{"formula": "monoclinic P21/c Hf0.5Zr0.5O2 with 18.8% cation-site Sm doping and 4.69% of O sites vacant for charge compensation", "case": "0 GPa, Hf13Zr13Sm6O61 quasirandom supercell, single configuration", "xc": "DFT (PBEsol)", "remark": "not checked against measurements", "shortest pseudocubic lattice parameter [Å]": 5.207, "second-longest pseudocubic lattice parameter [Å]": 5.229, "largest pseudocubic lattice parameter [Å]": 5.341}
{"formula": "an isolated pair of neutral Pd and Ba atoms", "case": "lowest electronic state found, relative to the separate atoms", "xc": "scalar-relativistic Hartree-Fock", "remark": "not checked against measurements", "V(r = 1.4 Å) [eV]": 44.48, "V(r = 1.5 Å) [eV]": 28.20, "V(r = 1.6 Å) [eV]": 17.67, "V(r = 1.8 Å) [eV]": 6.455, "V(r = 2 Å) [eV]": 1.940, "V(r = 2.2 Å) [eV]": 0.229}
{"formula": "Cl(ads) on Rh(211) with an existing CO coverage of 5.6 nm⁻²", "case": "simulation cell of 1.07 nm² in the surface plane", "xc": "r²SCAN+rVV10//rev-vdW-DF2", "remark": "the same calculation in rev-vdW-DF2 missed its lab check on clean surfaces; the slab's lower magnetic state isn't used", "surface binding energy of the adsorbate, Eb (negative if bound) [eV]": -3.64, "shift in adsorption energy vs. the clean surface (positive if weaker) [eV]": 0.40}
{"formula": "interstitial O near the interface of amorphous Al2O3 on amorphous InGaZnO4", "case": "5.0 Å into the amorphous Al2O3 from interface 2, bonded to 2 Al + 1 O at charge 0, bonded to 3 Al at charge -2", "xc": "HSE06 hybrid DFT", "remark": "one site in one model; shallow levels aren't counted", "thermodynamically stable charge state with EF at the valence band maximum of amorphous InGaZnO4 [e]": 0.00, "stable charge state with the Fermi level at the conduction band minimum of a-InGaZnO4 [e]": -2}
{"formula": "Si vacancy with added 4 H near the interface of SiO2 on Si(001) (model 3)", "case": "3.4 Å on the silicon side of interface no. 1", "xc": "r2SCAN meta-GGA", "remark": "one site in one model; a nearby site is lower; a lower state of another sort isn't counted; includes a wider rearrangement of the stack; not checked against measurements", "passivation energy relative to H2 molecules (negative if exothermic) with the Fermi level at Si midgap [eV]": -2.75}
{"formula": "reaction RuH2Cl(g) → RuH2(g) + Cl(g)", "xc": "CCSD(T)//ωB97X-D3(BJ)", "remark": "not checked against measurements; a species has a lower, rearranged form", "bond dissociation energy at 0 K [eV]": 3.40}
{"formula": "low-density non-crystalline InGaZnO4 (mass density 5.53 g/cm³)", "case": "O atom (neighbours Ga at 1.85 Å (which has 3 O), Zn at 1.94 Å (4 O), In at 2.12 Å (6 O); 2.89 Å from the defect) at an O vacancy (charge 0; the missing O was bonded to 1 In, 1 Ga and 1 Zn; nearest metals Ga at 1.6 Å, In at 1.8 Å, Zn at 1.9 Å, Zn at 3.1 Å and Zn at 3.1 Å)", "xc": "r²SCAN with half a core hole", "remark": "such values missed their lab check; a learned potential made the glass; includes a lasting rearrangement of the glass", "O K-edge XAS onset shift vs. the same atom in the defect-free structure [eV]": -1.15, "O K-edge absorption centroid shift relative to the same atom without the defect [eV]": -0.44}
{"formula": "loss of one F atom from adsorbed SiHF to the Mo(321) surface, leaving SiH* and F*", "xc": "harmonic transition-state theory on r²SCAN+rVV10//rev-vdW-DF2", "remark": "the same calculation in rev-vdW-DF2 missed its lab check on barriers", "log₁₀ of the forward rate constant kf (s⁻¹) at 200 °C": 7.3, "log₁₀ of the forward rate constant kf (s⁻¹) at 300 °C": 8.2, "log₁₀ of the forward rate constant kf (s⁻¹) at 400 °C": 8.8, "log10 of the reverse rate constant in s⁻¹ at 300 °C, per site at unit coverages": 2.8}
{"formula": "gaseous WF2", "case": "name: tungsten difluoride", "xc": "ωB97X-D3(BJ)", "remark": "a ground state's spin is unsure", "zero-point vibrational energy (ZPVE) [eV]": 0.100}
{"formula": "a-HfO2 slab with 6.7 surface OH per nm²", "case": "reaction [C4H9O3P]H* + MoCl5 → [C4H9O3P]MoCl4* + HCl at a full inhibitor layer of butylphosphonic acid (bound by BuPO3H2 + OH* → PC4H10O3* + H2O; 3.3 per nm²), less one molecule per cell,, lateral cell area: 1.19 nm²", "xc": "optB88-vdW//r²SCAN+rVV10", "remark": "not checked against measurements; one patch of a glass that a learned potential made", "ΔEr for non-interacting reactants going to non-interacting products [eV]": -0.25}
{"formula": "two-atom system of uncharged Cl and Cu in free space", "case": "energies in the center-of-mass system, collision at zero impact parameter, lowest state found", "xc": "scalar-relativistic CCSD(T)", "remark": "not checked against measurements", "distance of closest approach at 1 eV [Å]": 1.537, "distance of closest approach at 3 eV [Å]": 1.475, "distance of closest approach at 10 eV [Å]": 1.338, "distance of closest approach at 30 eV [Å]": 1.143, "distance of closest approach at 100 eV [Å]": 0.893, "distance of closest approach at 300 eV [Å]": 0.691}
{"formula": "Cl_ad on the (111) face of Ir", "case": "1.7 Cl atoms per nm², energetically preferred site", "xc": "rev-vdW-DF2", "height of Cl relative to the top atomic plane of the clean surface [Å]": 1.89, "shortest Cl–Ir distance [Å]": 2.49, "Bader effective charge of Cl [e]": -0.29}